{"compound": "tetragonal sodium lanthanum bismuth chloride (Na2La2BiCl5)", "space_group": "I4/mmm", "method": "evGW@r2SCAN", "calculated bandgap [eV]": 0.55}
{"compound": "trigonal PtAl5 intermetallic", "space_group": "P-3m1", "system": "on the lattice of NiAl5", "method": "MACE-MPA-0 (machine-learned potential)", "isotropic shear modulus μ (Hill approximation) [GPa]": 40.58, "Young's modulus (Voigt–Reuss–Hill average) [GPa]": 110.9, "elastic modulus C11 [GPa]": 198.2, "elastic modulus C12 [GPa]": 117.3, "elastic modulus C13 [GPa]": 106.1, "elastic modulus C33 [GPa]": 187.7}
{"compound": "orthorhombic monostrontium ruthenate (SrRuO3)", "space_group": "Imma", "system": "-2% biaxial strain in the (010) plane", "method": "r2SCAN", "cell parameter a [Å]": 5.424, "unit-cell edge length b [Å]": 7.937, "unit-cell parameter c [Å]": 5.517, "density [g/cm³]": 6.619, "mean distance to the closest neighbouring atom [Å]": 2.065, "shortest bond length from Ru to its first coordination sphere [Å]": 1.953, "measured": "unstrained SrRuO3 (orthorhombic, Pnma): density = 6.484 g/cm³"}
{"compound": "tetragonal Sc2MnFeIr2Al2", "space_group": "P-4m2", "method": "PET-OMat-S (machine-learned potential)", "elastic modulus C44 [GPa]": 81.48, "polycrystalline Poisson's ratio ν (Hill average)": 0.312, "polycrystalline longitudinal sound velocity [km s⁻¹]": 4.967, "transverse elastic wave velocity in the polycrystal [km s⁻¹]": 2.598, "Debye temperature derived from elastic moduli [K]": 350.8}
{"compound": "CrB3", "space_group": "R-3m", "system": "on the lattice of WB3", "method": "SCAN+rVV10", "remark": "doubtful: the average over energy may be far from the value at the Fermi level itself, and can even change the other way", "average DOS within approximately ±0.2 eV of the Fermi level [states/eV per atom]": 0.363}
{"compound": "rhombohedral ordered Cd0.5Hg0.5S", "space_group": "R3m", "system": "+1.5% biaxial strain in the (10-10) plane", "method": "HSE06", "calculated bandgap [eV]": 0.99}
{"compound": "tetragonal Fe2Ru9Cu intermetallic", "space_group": "P4/mmm", "system": "-0.75% biaxial strain in the (001) plane", "method": "LDA", "average DOS within approximately ±0.4 eV of the Fermi level [states/eV per atom]": 1.165, "largest atomic spin magnetic moment [μB]": 0.000}
{"compound": "tetragonal potassium lanthanum chloride (KLaCl4)", "space_group": "P4/mmm", "method": "r2SCAN", "isotropic shear modulus μ (Hill approximation) [GPa]": 14.62, "Young's modulus (Voigt–Reuss–Hill average) [GPa]": 37.84, "elastic modulus C11 [GPa]": 61.87, "elastic modulus C12 [GPa]": 33.36, "elastic modulus C13 [GPa]": 14.11}
{"compound": "cubic Ta3Sn intermetallic", "space_group": "Pm-3n", "method": "r2SCAN+SOC", "formation energy [eV atom⁻¹]": -0.09}
{"compound": "Sr2IrAl2", "space_group": "C2/m", "method": "GAM", "remark": "doubtful: it relaxed to a cell whose proportions differ from the given one's by over 8%", "formation energy [eV atom⁻¹]": 0.20}
{"compound": "orthorhombic selenious anhydride (SeO2)", "space_group": "Pmc21", "system": "+0.75% biaxial strain in the (100) plane", "method": "PBE0", "strong-absorption onset (α = 10 μm⁻¹) [eV]": 6.414, "power reflection coefficient at 589 nm [%]": 10.29, "index of refraction at 589 nm": 1.945, "extinction coefficient κ (λ = 589 nm)": 0.000, "index of refraction at 193 nm": 3.010, "extinction coefficient κ (λ = 193 nm)": 0.147, "measured": "unstrained SeO2 (P42/mbc): refractive index = 1.76 (at 589 nm)"}
{"compound": "tetragonal PtAuNiGa intermetallic", "space_group": "P4/nmm", "method": "MACE-MPA-0 (machine-learned potential)", "formation energy [eV atom⁻¹]": -0.25}